DFT results

Al_{i} in ThFeAsN [P4/nmm] was studied in r²SCAN (remark: may include the filling of a band), where its binding energy of one added Al atom equals -2.43 eV and its voltage for one added Al atom equals -0.81 V. Within r²SCAN, the Ba-Pt compound BaPt [Fm-3m] is found to have a net moment of 0.00 μB per atom. Within GGA-PBEsol, HfVGe (hafnium vanadium germanide) [P4/nmm] is found to have a net moment of 0.00 μB per atom. The (011) facet of Sc-Zr-Ga compound Sc5Zr5Ga6 [Amm2] was studied in r²SCAN, where its surface energy equals 1.73 J/m². Within r²SCAN, ZrCo4Al [F-43m] is found to have a mean energy of a set of vacancies of 1.48 eV. Within the study of doping limits (r²SCAN, against HSE06's band edges), brownmillerite Ba2In2O5 is found to have a n-type doping limit below the conduction-band bottom of -0.33 eV, a p-type doping limit above the valence-band top of 0.23 eV and a lower doping limit of -0.33 eV. WO2F2 [Pmc21] was studied in G0W0 with spin-orbit coupling, where its calculated band gap equals 4.93 eV. Within r²SCAN, the Fe-Zn compound Fe2Zn [P-3m1] is found to have a calculated band gap of 0.00 eV. Within r²SCAN+rVV10, monoclinic ScOF is found to have a shear modulus of 70 GPa and a Young's modulus of 183 GPa. Within r²SCAN, Li5Cu2Ni3O10 [P-1] is found to have a volume of 8.4 Å³ per atom. Within r²SCAN, Ga2AlAsTe3 [Cm] is found to have a bulk modulus of 38 GPa. NaNdO2 [R-3m] was studied in r²SCAN, where its density equals 5.38 g/cm³ and its energy above competing phases equals 41 meV/atom. Within G0W0 from r²SCAN, InAsS3 [Cmc2_1] is found to have a calculated band gap by G0W0 of 1.54 eV. CaEuN2 (calcium europium nitride) [C2/m] was studied in r²SCAN+rVV10, where its shear modulus equals 45 GPa and its Young's modulus equals 108 GPa. La3SnO (lanthanum tin oxide) [Pm-3m] was studied in r²SCAN+rVV10, where its surface energy of the lowest termination of the easiest face equals 0.88 J/m² and its work function of the lowest termination of the easiest face equals 2.84 eV. Within r²SCAN, the (110) facet of FeAlSi (iron aluminum silicide) [I4mm] is found to have a surface energy of 1.29 J/m². Within RPBE, the (301) facet of Co-Ni compound Co5Ni4 [I4/mmm] (remark: on (301), C next to Ni, O to Co and Ni) is found to have an energy of CO2's fragments side by side in RPBE of -0.56 eV. orthorhombic Ni2Si was studied in r²SCAN, where its density equals 7.57 g/cm³, its energy above competing phases equals -43 meV/atom, its cohesive energy equals 5.17 eV/atom and its states at Fermi level equals 0.47 per eV per atom. In experiments on it, the density is 7.21 g/cm³ (290 K). Within G0W0 from r²SCAN, MgZnSnO4 (magnesium zinc tin oxide) [P4_122] is found to have a calculated excess of the least direct gap over the band gap by G0W0, before the exciton of 0.17 eV. Within r²SCAN+U, the (010) facet of Ti2VO5 (titanium vanadium oxide) [Cc] (on: cation) is found to have an adsorption energy of CO on a metal or metalloid ion of -1.14 eV. Within r²SCAN+rVV10, SrZn2As2 (strontium zinc arsenide) [P-3m1] is found to have a density of 5.55 g/cm³, an energy above competing phases of -91 meV/atom and a cohesive energy of 3.09 eV/atom. TiV2O7 (titanium vanadium oxide) [Pa-3] was studied in r²SCAN+U, where its energy of a vacancy of O in a face equals 3.16 eV. Sc2O2(SeO3) [P2_1/c] was studied in r²SCAN, where its net moment equals 0.00 μB per atom. B2 ZrCo was studied in r²SCAN, from the Fermi surface, where its mean plasma frequency equals 5.11 eV.